- Zr(NEtMe)4 adsorbed on α-cristobalite SiO2(101) with 4.9 Si-CH3 per nm², molecularly adsorbed at 0.61 per nm²: ωB97M-V//r2SCAN+rVV10 (remark: not checked against measurements) adsorption energy (negative if bound) -0.73 eV